{"compound": "TlPdAuCl6", "space_group": "Cm", "method": "r2SCAN+rVV10", "calculated lowest direct bandgap including spin-orbit interaction [eV]": 0.60}
{"compound": "Gd₅O₄(TeO₃)₂I₃", "space_group": "C2/m", "method": "HSE06", "calculated direct gap E_g^dir [eV]": 3.55, "calculated electronic band gap E_g with SOC included [eV]": 3.29}
{"compound": "Pt5InGa", "space_group": "P4/mmm", "method": "r2SCAN", "CIELAB lightness": 81, "a* value": -1, "b* coordinate in CIELAB colour space": -2, "metric chroma C*_ab": 2}
{"compound": "CsYSiS₄", "space_group": "P2₁", "method": "r2SCAN+rVV10", "calculated E_gap [eV]": 3.23, "observed": "CsYSiS4 (orthorhombic): band gap 3.8 eV"}
{"compound": "barium hexafluorogermanate (BaGeF₆)", "space_group": "R-3", "method": "r2SCAN", "modulus of rigidity [GPa]": 27.8, "Young's modulus (Y) [GPa]": 69.1, "Poisson coefficient": 0.24, "theoretical density [g/cm3]": 4.93, "bulk modulus −V(∂P/∂V) [GPa]": 43.9, "universal anisotropy index A^U": 0.64, "observed": "BaGeF6 (R-3m): density 4.56 g/cm³"}
{"compound": "PdSe₂O₅", "space_group": "C2/c", "method": "r2SCAN+rVV10", "elastic stiffness C46 [GPa]": -2.7}
{"compound": "NiAu6", "space_group": "C2/m", "method": "r2SCAN", "free-carrier plasma frequency [eV]": 5.45, "v_F,rms [×10⁵ m/s]": 6.62, "λ × ρ_0 [×10⁻¹⁶ Ω m²]": 12.5, "plasma frequency along the direction where it is lowest [eV]": 4.49, "ω_p,max [eV]": 5.95, "resistivity–mean free path product along the best axis [×10⁻¹⁶ Ω m²]": 10.8}
{"compound": "La-Mg-Zn compound La₅MgZn₆", "space_group": "Immm", "method": "r2SCAN", "E_form [eV per atom]": -0.29}
{"compound": "Cu₂InBS₄", "space_group": "I-4", "method": "r2SCAN+SOC", "spin splitting of the valence band [meV]": 32, "energy separation of the spin-split conduction bands [meV]": 0.00}
{"compound": "iron zirconium chloride (FeZr₆Cl₁₅)", "space_group": "Im-3m", "method": "r2SCAN+rVV10", "Pugh's ductility index (B/G)": 1.68, "longitudinal sound velocity [km s⁻¹]": 4.36, "shear sound velocity [km s⁻¹]": 2.51, "average sound velocity [km s⁻¹]": 2.79, "Debye temperature θ_D [K]": 288, "minimum lattice thermal conductivity [W/m·K]": 0.63}
{"compound": "barium nickel plutonium nitride (BaNiPu₂N₄)", "space_group": "Cmcm", "method": "r2SCAN", "atomic volume [A^3/atom]": 15.1}
{"compound": "lutetium silver silicide (LuAgSi)", "space_group": "P-62m", "method": "HSE06", "calculated E_gap [eV]": 0.00}
{"compound": "holmium nickel boride (HoNiB₄)", "space_group": "I4/mmm", "method": "r2SCAN", "R(450 nm) [%]": 43, "R(550 nm) [%]": 48, "R(633 nm) [%]": 50, "R(650 nm) [%]": 51}
{"compound": "Ag9In2Bi", "space_group": "P4/mmm", "method": "r2SCAN", "CIELAB lightness": 88, "a* value": 3, "b* coordinate in CIELAB colour space": 3, "metric chroma C*_ab": 4}
{"compound": "strontium iridium oxide (SrIrO₃)", "space_group": "R-3c", "method": "r2SCAN", "R(450 nm) [%]": 30, "R(550 nm) [%]": 31, "R(633 nm) [%]": 34, "R(650 nm) [%]": 34}
{"compound": "Ag₂PbSeS", "space_group": "I4cm", "method": "r2SCAN shifted to the HSE06 gap+SOC", "long-wavelength index of refraction": 3.60, "ε_∞": 12.9, "RI at 589 nm": 4.09, "optical anisotropy Δn in the long-wavelength limit": 0.658, "birefringence value (Δn) at λ = 589 nm": 0.457, "direct absorption edge (α = 1 μm⁻¹) [eV]": 0.83}